DFT results

Compound & Symmetry & Case & Functional & Remark & Electron band mass [m_e] & experiment \\
\hline
CaTiO$_{3}$ (calcium titanium trioxide) & P4/mbm, no. 127 & - & DFT (LDA) & - & 0.55 & - \\
C$_{10}$H$_{6}$Ga$_{2}$F$_{4}$N$_{4}$ & C2/m, no. 12 & ε = +3% along [001], all other strain components zero & HISS & - & 3.19 & - \\
Ba$_{2}$MoO$_{5}$ & I4mm, no. 107 & - & DFT-HSE06 & - & 3.11 & - \\
M-diniobium pentoxide & - & -2% [110] uniaxial strain & r²SCAN+SOC & - & 0.54 & unstrained Nb2O5 (phase not stated): electron mass 3 m_e (density-of-states) \\
C$_{22}$H$_{18}$O$_{2}$ & P$\bar{1}$, no. 2 & P = 0.5 GPa & HSE06+D3(BJ) & doubtful: the cell isn't fully relaxed & 9.21 & - \\
Sr$_{3}$Ga$_{3}$Ge$_{2}$TaO$_{14}$ & P321, no. 150 & ε$_{biax}$ = +1% in the (0001) plane & TM & - & 0.40 & - \\
YbFCl & P4/nmm, no. 129 & P = 12 GPa & WC & doubtful: the gap is so narrow that the bands may be inverted & 1.11 & - \\
Ca$_{2}$BiNbO$_{6}$ & C2/m, no. 12 & - & DFT-r2SCAN & - & 0.50 & - \\
Ca2CdPSb & Cmc21 & +0.5% uniaxial strain along [100] & DFT-PBEsol & - & 0.17 & - \\
Cd5S2SeTe2 & Cm & - & DFT-PBEsol & - & 0.06 & - \\
C$_{14}$H$_{10}$N$_{4}$O$_{4}$ & P$\bar{1}$, no. 2 & ε = -2.4% along [100], all other strain components zero & HSE06+D3(BJ) & doubtful & 3.90 & - \\
K2CaCl4 & I4/mmm & - & DFT-PBEsol & - & 0.46 & - \\
CS$_{2}$ (carbon bisulfide) & Pnma, no. 62 & - & HSE06+D3 & - & 1.54 & - \\
CO2 & P42/mnm & at 1.5 GPa & MS2 & - & 0.73 & - \\
YAgSSe & P21 & at 4 GPa & mTASK & - & 0.42 & - \\
C$_{6}$H$_{6}$N$_{4}$O$_{2}$ & P$\bar{1}$, no. 2 & ε$_{biax}$ = -3% in the (001) plane & rVV10 & doubtful & 2.20 & - \\
C$_{10}$H$_{10}$FeN$_{4}$O$_{10}$ & P$\bar{1}$, no. 2 & P = 3 GPa & rVV10 & doubtful: the gap is so narrow that the bands may be inverted & 4.84 & - \\
Ca$_{2}$ZrPdO$_{6}$ & Fm$\bar{3}$m, no. 225 & - & TASK & doubtful & 0.36 & - \\
CdZrF$_{6}$ (cadmium hexafluorozirconate) & P$\bar{3}$1c, no. 163 & - & DFT-r2SCAN & - & 0.69 & - \\
Hg$_{3}$AsI$_{3}$ & Pm, no. 6 & - & DFT-PBEsol & doubtful: the gap is so narrow that the bands may be inverted & 0.05 & - \\
C$_{10}$H$_{8}$I$_{2}$F$_{2}$N$_{2}$Pt & P$\bar{1}$, no. 2 & P = 0.5 GPa & rVV10 & doubtful & 1.38 & - \\
K2AgAuSe2 & C2/m & on the lattice of K2AgAuS2 & DFT-PBEsol & - & 0.34 & - \\
CdZn$_{5}$Se$_{2}$Te$_{4}$ & P3m1, no. 156 & fixed MgZn$_{5}$Se$_{2}$Te$_{4}$ cell & MVS & - & 0.26 & - \\
YSiO & R$\bar{3}$m, no. 166 & - & DFT (LDA) & - & 0.66 & - \\